Calculated properties

Task: estimate the r2SCAN result for an O atom (bonded to 1 In, 1 Ga and 1 Zn; 2.93 Å from the defect) at interstitial H (charge -1; as H on metal; nearest metals In at 1.8 Å, Zn at 2.0 Å, Ga at 2.9 Å, Ga at 3.0 Å and Ga at 3.2 Å) in InGaZnO4 in the amorphous phase (remark: not checked against measurements; a learned potential made the glass; usually not the lowest form at this charge; includes a lasting rearrangement of the glass; without the cell's charged background, about 0.2 eV higher per unit of positive charge; with the core hole its sign may differ).
Answer: initial-state contribution to the O 1s binding energy shift from the average over O atoms in the defect-free film -0.56 eV and O 1s binding energy shift in the initial-state approximation, relative to the same atom without the defect 0.01 eV